According to DFT (r2SCAN), an O vacancy with added NH near the interface of amorphous HfO2 on amorphous InGa3Zn2O8 (0.7 Å into the amorphous InGa3Zn2O8 from interface 1) (remark: one site in one model; a metastable level in HSE06; the glass itself may hold the carrier; the passivant doesn't stay bonded at the defect; the same calculation in HSE06 missed its lab check) has a trap energy ET − EV for the +1/0 transition, with respect to the a-InGa₃Zn₂O₈ valence band of 0.43 eV.
According to HISS, a Ga vacancy with added H near the interface of amorphous Al₂O₃ on amorphous InGa₃Zn₂O₈ (2.2 Å into the amorphous InGa3Zn2O8 from interface 1) (remark: one site in one model; a metastable level in HSE06; the defect moves or rebonds away from this site; the same calculation in HSE06 missed its lab check) has a trap energy ET − EV for the -1/-2 transition, with respect to the a-InGa₃Zn₂O₈ valence band of 1.64 eV.